Computed values

formula	case	functional	remark	change from the bulk in the spacing between cation layers 1 and 2 (counted from the surface, mean of both faces) [%]	change from the bulk in the spacing between cation layers 2 and 3 (counted from the surface, mean of both faces) [%]	change from the bulk in the spacing between cation layers 3 and 4 (counted from the surface, mean of both faces) [%]
freestanding (010)-oriented antipolar Pbca ZrO2 thin film with a thickness of 6 cation layers	orientation given for a 10.1 × 5.3 × 5.1 Å bulk cell, each surface with 2 NH in place of 2 O per 51 Å²	r²SCAN+rVV10	not checked against measurements	-6.3	0.6	0.2